Calculations on Cd₂SiSeF₆(102) (I-42d) with r²SCAN yield an ionization potential of 7.8 eV. Calculations on Cs₂Zr₇Ta₂C₆Bi₄ (P-3) with r²SCAN yield a heat of formation of -0.8 eV atom⁻¹. With r²SCAN, we obtain for Ni7CuGe2Si2 (P-62m) a shear modulus of 44 GPa and a tensile modulus of 121 GPa. With DD-r2SCANH with spin-orbit coupling, we obtain for rhombohedral UCaO₄ an E_g^dir − E_g (DD-r2SCANH) of 0.29 eV. With r²SCAN, we obtain for SnCs₆O (C2/m) a magnetic moment per atom of 0.0 μB per atom. Calculations on ordered W₀.₅Mo₀.₅O₃(001) (P2₁/m) with r2SCAN+rVV10 yield a VBM depth below vacuum (semi-local functional) of 8.77 eV and an electron affinity at the semilocal level of 6.96 eV. Calculations on Ga₂NH₂F₅(20-1) (C2) with r²SCAN yield an ionization potential of 9.3 eV. With r²SCAN, we obtain for MoZr₃Si₄O₁₆ (P-4m2) (spin polarization neglected) a heat of formation of -3.1 eV atom⁻¹.